When a Ge vacancy near the SiO2/strained Si0.75Ge0.25(001) interface (in-plane lattice parameter of Si) (6.1 Å from interface 2 on the Si0.75Ge0.25 side, at a site with 1 Ge and 3 Si nearest neighbours) is calculated with r2SCAN (remark: one site in one model; a nearby site is lower; a lower state of another sort isn't counted; not converged with the cell's size; the same calculation in HSE06 missed its lab check), the disproportionation energy U_eff for 2 D^q → D^(q+1) + D^(q−1), q = 0 is 0.39 eV, the disproportionation energy U_eff for 2 D^q → D^(q+1) + D^(q−1), q = -1 is 0.37 eV and the disproportionation energy U_eff for 2 D^q → D^(q+1) + D^(q−1), q = -2 is 0.51 eV.
We ran HISS on As on Si's site near the interface of SiO2 on the polar faces of 4H-SiC (2.5 Å into the amorphous SiO2 from interface 2, the C face, (000-1), of 4H-SiC against SiO2, at a site bonded to 1 C + 3 O) (remark: one site in one model; its depth differs with its charge; the same calculation in HSE06 missed its lab check) and found that its disproportionation energy U_eff for 2 D^q → D^(q+1) + D^(q−1), q = 0 is 0.65 eV.
When N on O's site near the interface of SiO2 on Si(001) (d = 1.3 Å from interface 2 into a-SiO2, local coordination 2 × Si) is calculated with TASK (remark: one site in one model; includes a wider rearrangement of the stack; the same calculation in HSE06 missed its lab check), the disproportionation energy U_eff for 2 D^q → D^(q+1) + D^(q−1), q = 0 is 0.05 eV.
We ran HSE06 on N on O's site near the interface of SiO2 on Si3N4 (1.4 Å into the amorphous SiO2 from interface 2, at a site bonded to 2 Si) (remark: one site in one model; this method missed its lab check) and found that its disproportionation energy U_eff for 2 D^q → D^(q+1) + D^(q−1), q = 0 is 1.02 eV.
We ran HSE06 on a near-interface Si_C defect in Al2O3/4H-SiC(0001) (1-O, 3-Si bonded site 0.5 Å into 4H-SiC from interface 2, C face (000-1) against Al2O3) (remark: one site in one model; not converged with the cell's size; this method missed its lab check) and found that its disproportionation energy U_eff for 2 D^q → D^(q+1) + D^(q−1), q = +1 is 0.36 eV.
When interstitial O near the interface of amorphous HfO2 on amorphous InGa3Zn2O8 (1.0 Å into the amorphous InGa3Zn2O8 from interface 2, bonded to 1 Hf + 1 In + 2 O at charge +2, bonded to 2 Hf + 1 In at charge -2) is calculated with HISS (remark: one site in one model; not converged with the cell's size; the same calculation in HSE06 missed its lab check), the disproportionation energy U_eff for 2 D^q → D^(q+1) + D^(q−1), q = +1 is 0.76 eV.
When an N vacancy near the interface of Si3N4 on the polar faces of Al0.25Ga0.75N (5.0 Å into the amorphous Si3N4 from interface 1, the metal face, (0001), of Al0.25Ga0.75N against Si3N4, at a site bonded to 3 Si) is calculated with HSE06 (remark: one site in one model; includes a wider rearrangement of the stack; the carrier is trapped on other atoms nearby; its rebonding leaves an atom further out short of a bond; this method missed its lab check), the disproportionation energy U_eff for 2 D^q → D^(q+1) + D^(q−1), q = +2 is -0.60 eV.
When interstitial hydrogen close to the interface of amorphous Al2O3 with the (001) face of In2O3 in the bixbyite structure (2.6 Å into the bixbyite In2O3 from interface 2, bonded to 1 O at charge +1, bonded to 1 Al + 1 In at charge -1) is calculated with TASK (remark: one site in one model; not converged with the cell's size; its depth differs with its charge; the same calculation in HSE06 missed its lab check), the disproportionation energy U_eff for 2 D^q → D^(q+1) + D^(q−1), q = 0 is -4.36 eV.
We ran r2SCAN on an O vacancy near the interface of amorphous Y2O3 on amorphous SiO2 (5.3 Å into the amorphous Y2O3 from interface 1, at a site bonded to 3 Y) (remark: one site in one model; a lower structure may be missing; the same calculation in HSE06 missed its lab check) and found that its disproportionation energy U_eff for 2 D^q → D^(q+1) + D^(q−1), q = +1 is 0.61 eV.
We ran HSE06 on Si on Hf's site near the interface of monoclinic HfO2(001) on amorphous SiO2 (depth 0.4 Å into m-HfO2 measured from interface 2, 7 O neighbours) (remark: one site in one model; includes a wider rearrangement of the stack; this method missed its lab check) and found that its disproportionation energy U_eff for 2 D^q → D^(q+1) + D^(q−1), q = 0 is 4.49 eV.
We ran HSE06 on substitutional La on an Hf site near the amorphous HfO2/amorphous InGaZn4O7 interface (d = 0.8 Å from interface 1 into a-HfO2, local coordination 5 × O) (remark: one site in one model; involves a charge at which the stack's own anions bond to each other; this method missed its lab check) and found that its disproportionation energy U_eff for 2 D^q → D^(q+1) + D^(q−1), q = 0 is -1.23 eV.
We ran HSE06 on interstitial H near the SiO2/Si0.5Ge0.5(001) interface, with the Si0.5Ge0.5 strained to Si (8.6 Å into Si0.5Ge0.5 from interface 1, bonded to 1 Ge + 1 Si at charge +1 and to 1 Si at charge -1) (remark: one site in one model; includes a wider rearrangement of the stack; this method missed its lab check) and found that its disproportionation energy U_eff for 2 D^q → D^(q+1) + D^(q−1), q = 0 is -0.61 eV.
We ran HISS on interstitial oxygen close to the interface of m-ZrO2(001) with amorphous SiO2 (3.6 Å into the monoclinic ZrO2 from interface 1, bonded to 1 O + 3 Zr at charge +2, bonded to 3 Zr at charge -2) (remark: one site in one model; includes a wider rearrangement of the stack; the defect moves or rebonds away from this site; its depth differs with its charge; the same calculation in HSE06 missed its lab check) and found that its disproportionation energy U_eff for 2 D^q → D^(q+1) + D^(q−1), q = -1 is -2.24 eV.
We ran HISS on a vacant O site near the interface of the ZrO2/SiO2 stack on the (001) face of Si (1.7 Å into amorphous SiO2 from interface 3 (second SiO2/ZrO2 interface), site bonded to 2 Si) (remark: one site in one model; includes a wider rearrangement of the stack; not converged with the cell's size; the same calculation in HSE06 missed its lab check) and found that its disproportionation energy U_eff for 2 D^q → D^(q+1) + D^(q−1), q = +1 is -2.05 eV.
We ran r2SCAN on a Ga vacancy near the interface of Al2O3 on As-terminated In0.5Ga0.5As(001) (5.4 Å into the In0.5Ga0.5As from interface 2, the lower As-terminated (001) face of In0.5Ga0.5As against Al2O3, at a site bonded to 4 As) (remark: one site in one model; the defect moves or rebonds away from this site; includes a wider rearrangement of the stack; the same calculation in HSE06 missed its lab check) and found that its disproportionation energy U_eff for 2 D^q → D^(q+1) + D^(q−1), q = -1 is 0.43 eV and its disproportionation energy U_eff for 2 D^q → D^(q+1) + D^(q−1), q = -2 is -0.07 eV.
We ran TASK on an N vacancy near the interface of Si3N4 on GaN(1-100) (1.6 Å into the GaN from interface 2, at a site bonded to 4 Ga) (remark: one site in one model; the same calculation in HSE06 missed its lab check) and found that its disproportionation energy U_eff for 2 D^q → D^(q+1) + D^(q−1), q = +1 is 2.33 eV, its disproportionation energy U_eff for 2 D^q → D^(q+1) + D^(q−1), q = 0 is 0.01 eV and its disproportionation energy U_eff for 2 D^q → D^(q+1) + D^(q−1), q = -1 is 1.33 eV.
When Ga-vacancy defect near the interface of a pseudomorphically strained In0.5Ga0.5As epilayer on InP(001) (2.3 Å into the In0.5Ga0.5As from interface 1, site bonded to 4 As) is calculated with TASK (remark: one site in one model; the defect moves or rebonds away from this site; not converged with the cell's size; the same calculation in HSE06 missed its lab check), the disproportionation energy U_eff for 2 D^q → D^(q+1) + D^(q−1), q = +2 is -0.60 eV, the disproportionation energy U_eff for 2 D^q → D^(q+1) + D^(q−1), q = +1 is 1.19 eV, the disproportionation energy U_eff for 2 D^q → D^(q+1) + D^(q−1), q = 0 is 0.20 eV, the disproportionation energy U_eff for 2 D^q → D^(q+1) + D^(q−1), q = -1 is -1.00 eV and the disproportionation energy U_eff for 2 D^q → D^(q+1) + D^(q−1), q = -2 is 0.78 eV.
We ran HSE06 on an Al vacancy near the SiO2/polar-Al0.25Ga0.75N interfaces (interface 2: N-polar Al0.25Ga0.75N(000-1) against SiO2, site 1.4 Å into Al0.25Ga0.75N with 4 N neighbours) (remark: one site in one model; the defect moves or rebonds away from this site; includes a wider rearrangement of the stack; not converged with the cell's size; this method missed its lab check) and found that its disproportionation energy U_eff for 2 D^q → D^(q+1) + D^(q−1), q = +3 is 1.44 eV, its disproportionation energy U_eff for 2 D^q → D^(q+1) + D^(q−1), q = +2 is 0.10 eV and its disproportionation energy U_eff for 2 D^q → D^(q+1) + D^(q−1), q = +1 is 0.62 eV.
When interstitial O near the interface of Al2SiO5 on GaN(0001) (5.4 Å into the GaN from interface 2, the N face, (000-1), of GaN against Al2SiO5, bonded to 4 Ga at charge +2, bonded to 3 Ga at charge -2) is calculated with TASK (remark: one site in one model; the same calculation in HSE06 missed its lab check), the disproportionation energy U_eff for 2 D^q → D^(q+1) + D^(q−1), q = -1 is -1.22 eV.
We ran r2SCAN+rVV10 on interstitially incorporated O close to where an amorphous Al2O3 film meets a single layer of MoS2 (interface 1, 2.1 Å into a-Al2O3, bonds to 1 Al + 1 O (q = +2) and to 2 Al + 1 H (q = -2)) (remark: one site in one model; the defect moves or rebonds away from this site; its depth differs with its charge; the same calculation in HSE06 missed its lab check) and found that its disproportionation energy U_eff for 2 D^q → D^(q+1) + D^(q−1), q = 0 is 1.50 eV.
When interstitially incorporated H close to where an amorphous HfO2 film meets a single layer of MoS2 (0.4 Å on the monolayer MoS2 side of interface 2, bonded to 1 oxygen at charge +1 but to 1 sulfur at charge -1) is calculated with r2SCAN+rVV10 (remark: one site in one model; the same calculation in HSE06 missed its lab check), the disproportionation energy U_eff for 2 D^q → D^(q+1) + D^(q−1), q = 0 is -2.37 eV.
When interstitial O near the interface of amorphous ZrO2 on amorphous Al2O3 (2.7 Å into the amorphous ZrO2 from interface 1, bonded to 1 Al + 1 O at charge +2, bonded to 3 Al at charge -2) is calculated with TASK (remark: one site in one model; includes a wider rearrangement of the stack; the defect moves or rebonds away from this site; its depth differs with its charge; the same calculation in HSE06 missed its lab check), the disproportionation energy U_eff for 2 D^q → D^(q+1) + D^(q−1), q = +1 is 0.73 eV.
We ran HSE06 on V_Ga near the SiO2/(1-100)-oriented GaN interface (6.3 Å into the GaN from interface 1, site bonded to 4 N) (remark: one site in one model; this method missed its lab check) and found that its disproportionation energy U_eff for 2 D^q → D^(q+1) + D^(q−1), q = -1 is 0.41 eV and its disproportionation energy U_eff for 2 D^q → D^(q+1) + D^(q−1), q = -2 is 0.51 eV.
When interstitial Si near the interface of HfO2/SiO2 on Si(001) (1.3 Å into the amorphous HfO2 from interface 2, the first interface of SiO2 with HfO2, bonded to 1 Hf + 3 O at charge +2, bonded to 3 O + 1 Si at charge 0) is calculated with HISS (remark: one site in one model; includes a wider rearrangement of the stack; its depth differs with its charge; the same calculation in HSE06 missed its lab check), the disproportionation energy U_eff for 2 D^q → D^(q+1) + D^(q−1), q = +1 is 0.31 eV.